## B4 zinc(II) oxide, (Si_{Zn}–N_{O}) defect complex, charge +1, atom: Si with 1 N at 1.69 Å and 3 O at 1.69 Å, part of the defect
r2SCAN ΔSCF results
remark: such values missed their lab check; the frozen core may make Si's shifts 10 to 20% too large
ΔE_B(Si 2p) relative to Si_Zn (q = +2): -1.12 eV
initial-state term of ΔE_B(Si 2p) (reference: Si on the Zn site, defect charge +2): -0.96 eV
final-state contribution to the Si 2p core-level shift relative to Si on the Zn site in charge state +2: -0.16 eV

## inward diffusion of O at the Al-terminated θ-CuAl2(001) surface, 1.4 O atoms/nm², from its most stable site on the surface to that up to 2.15 Å deep
r2SCAN+rVV10 + harmonic transition-state theory on rescaled rev-vdW-DF2 geometries and vibrations results
remark: not checked against measurements
base-10 logarithm of the rate constant in s⁻¹ at 200 °C: -8.5
base-10 logarithm of the rate constant in s⁻¹ at 300 °C: -4.8
base-10 logarithm of the rate constant in s⁻¹ at 400 °C: -2.1